DFT results

Q: What does ωB97X-D3(BJ) give for gaseous Hthd⁻ (doublet, anion of: 2,2,6,6-tetramethyl-3,5-heptanedione (enol)) (remark: more diffuse functions might bind the anion more; the ion is at best metastable)?
A: The spin population (Hirshfeld) of the CH moiety is -0.04 and the Hirshfeld spin population of the oxygen atom with no attached hydrogen is 0.17.

Q: What does ωB97X-D3(BJ) give for gaseous 1-C6H12⁺ (doublet, cation of: 1-hexene)?
A: The spin population (Hirshfeld) of the CH moiety is 0.23 and the spin population (Hirshfeld) of the CH$_{3}$ moiety is 0.02.